First-principles data

## C<sub>5</sub>Ca<sub>4</sub>Ni<sub>3</sub> [C2/m]
DFT (r2SCAN) results
stiffness coefficient c<sub>11</sub>: 144 GPa
stiffness coefficient c<sub>12</sub>: 35.3 GPa
stiffness coefficient c<sub>13</sub>: 96.9 GPa
stiffness coefficient c<sub>22</sub>: 181 GPa
stiffness coefficient c<sub>23</sub>: 43.9 GPa
stiffness coefficient c<sub>33</sub>: 119 GPa

## NaSnClF2 [P21/m]
DFT (r2SCAN) results
Sn–F nearest-neighbor distance: 2.07 angstrom
Na–F nearest-neighbor distance: 2.30 angstrom
Na–Cl nearest-neighbor distance: 2.76 angstrom

## HInO<sub>4</sub>Se [P-1]
DFT (r2SCAN) results
stiffness coefficient c<sub>45</sub>: 1.3 GPa
stiffness coefficient c<sub>46</sub>: 2.3 GPa
stiffness coefficient c<sub>56</sub>: -4.5 GPa

## CrMnO<sub>24</sub>P<sub>6</sub>Ti<sub>3</sub> [P1]
r2SCAN+U results
effective density of states at the valence band edge at 300 K: 5.8e+20 per cm³
splitting between the top valence band and the next same-spin band: 0.01 eV
magnitude of the VBM offset between spin channels: 0.16 eV

## Ca<sub>2</sub>Ge<sub>4</sub>MgPt<sub>3</sub> [P-4m2]
DFT (r2SCAN) results
computed E<sub>g</sub>^SOC: 0.00 eV

## CNiO<sub>4</sub> [P2<sub>1</sub>]
r2SCAN+U results
hole effective mass along a direction 17° from [10−1]: 7.8 m_0
m<sub>h</sub>* (∥ b): 13 m_0
m* of holes at 35° from the normal to (100): 17 m_0

## AlCa<sub>2</sub>MoO<sub>5</sub> [Cc]
r2SCAN+U results
stiffness coefficient c<sub>44</sub>: 77.8 GPa
stiffness coefficient c<sub>55</sub>: 61.9 GPa
stiffness coefficient c<sub>66</sub>: 49.1 GPa
stiffness coefficient c<sub>15</sub>: 5.0 GPa
stiffness coefficient c<sub>25</sub>: -39.8 GPa
stiffness coefficient c<sub>35</sub>: -12.4 GPa

## CoMo<sub>2</sub>Ni [Pmm2]
DFT (r2SCAN) results
resistivity–mean free path product along the worst axis: 13.2 ×10⁻¹⁶ Ω m²

## Rh<sub>5</sub>SbZr<sub>2</sub> [Pbam]
DFT (r2SCAN) results
volume-normalised absorption cross-section of a small spherical particle in water over 400–700 nm: 8.7 μm²/μm³
volume-normalised absorption cross-section of a small spherical particle in water over 700–1350 nm: 2.8 μm²/μm³

## Br<sub>6</sub>CaNiRb<sub>2</sub> [Fm-3m]
r2SCAN+U+rVV10 shifted to the HSE06 gap results
photon energy hν at the 10 per micron onset of direct absorption: 3.92 eV
coefficient of direct absorption for 589 nm light: 0.00 per μm
photovoltaic efficiency limit of a 0.5 μm film from direct optical transitions: 0.6 %

## Cu5Si2Te7 [C2]
r2SCAN+rVV10 results
computed E<sub>g</sub>^SOC: 0.00 eV

## Sc<sub>3</sub>Zr [Imm2]
DFT (r2SCAN) results
net spin moment: 0.26 Bohr magnetons per atom

## Ca2CrTaO6 [I4/m]
r2SCAN+U results
ab-plane effective electron mass: 0.46 m_0

## Ba<sub>2</sub>Cu<sub>3</sub>NiSi<sub>2</sub> [P3m1]
DFT (r2SCAN) results
color coordinate L*: 77
a*: -2
CIELAB b* (+ yellow, − blue): 18
CIELAB chroma C*: 18

## La2IrZn7 [P-4m2]
DFT (r2SCAN) results
color coordinate L*: 81
a*: 1
CIELAB b* (+ yellow, − blue): 4
CIELAB chroma C*: 4

## GaGeS<sub>16</sub>V<sub>8</sub> [P-4m2]
DFT (r2SCAN) results
MFA critical temperature T<sub>c</sub>: 429 K
Curie-Weiss temperature θ<sub>CW</sub>: -1.5 K